Computed values

Q: What does SOGGA11 give for Pd2GeSb (Pmc2_1)?
A: The formation energy is -0.47 eV/atom.

Q: What does DFT-r2SCAN give for SrHfO3 (strontium hafnate) (Cmcm) (+3% (010) biaxial strain)?
A: The lattice constant a is 8.374 Å, the lattice constant b is 8.070 Å, the lattice constant c is 8.429 Å, the density is 7.325 g/cm³, the mean distance to the nearest neighbour is 2.202 Å and the shortest distance from Hf to its first shell of neighbours is 2.055 Å.
In experiments on unstrained SrHfO3 (orthorhombic perovskite, Pnma), the density is 7.6 g/cm³.

Task: estimate the PET-OMat-S+D3(BJ) (machine-learned potential) result for TiBr2 (titanium dibromide) (R3m) (remark: without LO-TO splitting).
Answer: highest zone-center phonon 319 cm-1

Task: estimate the rSCAN result for TiSi2C3 (P3m1) (-0.5% (10-10) biaxial strain).
Answer: volume 11.1 Å³/atom

Q: What does evGW@r²SCAN give for orthorhombic cadmium stannate ((100) plane strained biaxially by +2.4%, remaining dimensions unchanged)?
A: The calculated smallest direct gap is 1.679 eV.

Q: What does DFT-r2SCAN give for K2CaMgF6 (Fm-3m) (remark: doubtful)?
A: The hole mass (harmonic mean over directions) is 3.295 m_e.

Q: What does r²SCAN+D3(BJ) give for ZrTiS4 (P-3m1) (-2.25% biaxial strain in the (0001) plane)?
A: The lattice constant a is 3.468 Å, the lattice constant c is 11.60 Å, the density is 3.673 g/cm³, the mean distance to the nearest neighbour is 2.476 Å, the shortest distance from Ti to its first shell of neighbours is 2.431 Å and the longest distance from Ti to its first shell of neighbours is 2.431 Å.

Q: What does DFT-PBEsol give for fcc copper (under uniaxial strain of +2% in the [001] direction)?
A: The resistivity at 300 K is 1.7 μΩ cm.
When unstrained Cu (fcc, Fm-3m) is measured, the resistivity is 1.72 μΩ cm (293 K).

Task: estimate the DD-RSH-CAM result for CaZn3SSe3 (P3m1).
Answer: calculated band gap 3.06 eV

Q: What does WC give for WAlB (tungsten aluminum boride) (Cmcm)?
A: The density of states within about 0.2 eV of the Fermi level is 0.214 states/eV per atom.

Q: What does PET-OMat-S (machine-learned potential) give for Zn6S3TeSe2 (C2)?
A: The bulk modulus is 58 GPa.

Q: What does HISS give for TiPd5P (P4/mmm) (remark: without LO-TO splitting)?
A: The highest zone-center phonon is 332 cm-1.

Q: What does DFT-PBEsol give for WCo2 (Immm)?
A: The magnetic moment is 0.27 μB/atom.

Q: What does DFT-HSE06 give for MgSiPBi (I2_12_12_1)?
A: The volume is 25.9 Å³/atom.

Task: estimate the DFT-r2SCAN result for LaGa6Al (P4/mmm).
Answer: volume 20.0 Å³/atom

Q: What does RPA@r²SCAN give for CuAu-ordered Ga0.5Al0.5As (P-4m2)?
A: The energy relative to the R3m structure is 0.95 meV/atom.

Q: What does PBEsol+DMFT give for HfVSn (I4/mmm)?
A: The largest lasting moment of a d shell in the paramagnet is 0.366 μB, the largest instantaneous moment of a d shell is 1.957 μB and the mass enhancement of the quasiparticles is 1.306.

Task: estimate the r²SCAN+rVV10 result for SnWS3Se (P3m1).
Answer: density 6.222 g/cm³, mean distance to the nearest neighbour 2.515 Å, lattice constant a 3.511 Å, lattice constant c 11.94 Å and mean distance from the W site to its 6 nearest neighbours 2.463 Å

Task: estimate the DFT-PBEsol result for Na2InI3 (Immm) (remark: doubtful: it relaxed to a cell whose proportions differ from the given one's by over 8%).
Answer: mean electronic relative permittivity 4.910 and long-wavelength refractive index (mean over directions) 2.216

Q: What does DFT-PBEsol give for InAl4P4Sb (R3m) (under uniaxial strain of +1.5% in the [11-20] direction)?
A: The volume is 23.1 Å³/atom.

Q: What does rVV10 give for ZrNb2TaS8 (P3m1)?
A: The elastic constant C44 is 4.44 GPa and the Poisson's ratio (Hill average) is 0.321.

Q: What does DFT-r2SCAN give for hexagonal sodium phosphide?
A: The formation energy is -0.47 eV/atom.
In experiments on it, the formation enthalpy is -32 kcal/mol, or -0.347 eV/atom (Na3As type).

Q: What does r²SCAN+rVV10 give for Sn2OBr2 (C2/m)?
A: The formation energy is -1.16 eV/atom.

Q: What does DFT-PBEsol give for Na4SiCN4 (C2/m) (remark: doubtful)?
A: The mean electronic relative permittivity is 3.458 and the long-wavelength refractive index (mean over directions) is 1.859.

Q: What does DFT-r2SCAN give for ScZrRuIr (F-43m) (remark: doubtful)?
A: The mean Fermi velocity is 3.730 10⁵ m/s.

Task: estimate the OFR2 result for Cs5AuO2Te (P4/mmm).
Answer: formation energy -1.12 eV/atom

Task: estimate the PET-OMAD-S (machine-learned potential) result for CaSn3Se4 (Pm-3m).
Answer: volume 26.2 Å³/atom

Q: What does DFT-PBEsol give for La2SbSe (C2/m)?
A: The density of states within about 0.4 eV of the Fermi level is 0.457 states/eV per atom.

Q: What does DFT-r2SCAN give for Be2Zn3S2Te3 (R3m)?
A: The volume is 22.7 Å³/atom.

Q: What does DFT-r2SCAN give for Ba2PdAgC (P4/mmm)?
A: The density is 6.129 g/cm³, the mean distance to the nearest neighbour is 2.667 Å, the lattice constant a is 5.896 Å, the lattice constant c is 3.905 Å and the mean distance from the Pd site to its 2 nearest neighbours is 1.952 Å.

Task: estimate the MACE-MPA-0 (machine-learned potential) result for ZnGa2SiAs2P2 (Fmm2).
Answer: volume 21.5 Å³/atom

Q: What does SevenNet-l3i5 (machine-learned potential) give for LaY3 (P-6m2)?
A: The lowest optical phonon at the zone centre (negative if imaginary) is 35.94 cm⁻¹.